crystal, system, theory, remark, result
InGaZnO4 (amorphous), "Ga atom (neighbours O at 1.81, 1.86 and 1.88 Å; H at 1.58 Å; nearest metal Ga at 3.17 Å; 1.58 Å from the defect) at an O vacancy holding one H (charge +1; as H on metal; the missing O was bonded to 1 In, 1 Ga and 1 Zn; nearest metals Ga at 1.8 Å, Zn at 2.1 Å, In at 2.4 Å, Zn at 3.0 Å and Ga at 3.5 Å)", HSE06 ΔSCF on r2SCAN geometries, "not checked against measurements; a learned potential made the glass; includes a lasting rearrangement of the glass; without the cell's charged background, about 0.2 eV higher per unit of positive charge", Ga 2p core-level shift (CLS) from the mean Ga binding energy in the pristine film 0.35 eV
GaN with SiO2 films on its polar faces, Ga atom (bonded to 4 N at 1.94 to 1.97 Å; 3.4 Å from the defect's centre; 3.9 Å into the GaN from the interface at the N face (000-1) of GaN) at interstitial H (charge +1; 5.2 Å into the GaN from the interface at the N face (000-1) of GaN) in a stack, HSE06 ΔSCF, atoms' shifts narrowly missed their lab check; one small model of the interface, Ga 2p XPS chemical shift relative to the average binding energy inside defect-free GaN 0.45 eV
Ga2O3 (amorphous), "Ga atom (with a share of the trapped electrons; neighbours O at 1.91, 1.93 and 1.95 Å; nearest metal Ga at 2.45 Å; 1.14 Å from the defect) at an O vacancy holding one H (charge -1; as H on metal; the missing O was bonded to 3 Ga; nearest metals Ga at 1.1 Å, Ga at 1.6 Å, Ga at 2.5 Å, Ga at 3.1 Å and Ga at 3.4 Å)", LAK ΔSCF on r2SCAN geometries, "not checked against measurements; a learned potential made the glass; metals trap two of the electrons, and in HSE06 such forms are almost never as stable as charge +1; without the cell's charged background, about 0.2 eV higher per unit of positive charge", Ga 2p core-level shift (CLS) from the mean Ga binding energy in the pristine film -0.08 eV
amorphous 1:2:1 indium-gallium-zinc oxide, "Ga atom (with a share of the trapped electrons; neighbours O at 1.90, 1.90 and 1.95 Å; nearest metal In at 2.60 Å; 2.38 Å from the defect) at interstitial H (charge -1; as a hydroxyl; nearest metals Ga at 2.4 Å, In at 2.5 Å, Ga at 2.8 Å, Ga at 2.9 Å and In at 3.0 Å)", r2SCAN ΔSCF, "not checked against measurements; a learned potential made the glass; it may ionize in a larger cell; metals trap two of the electrons, and in HSE06 such forms are almost never as stable as charge +1; includes a lasting rearrangement of the glass; without the cell's charged background, about 0.2 eV higher per unit of positive charge", Ga 2p core-level shift (CLS) from the mean Ga binding energy in the pristine film -0.91 eV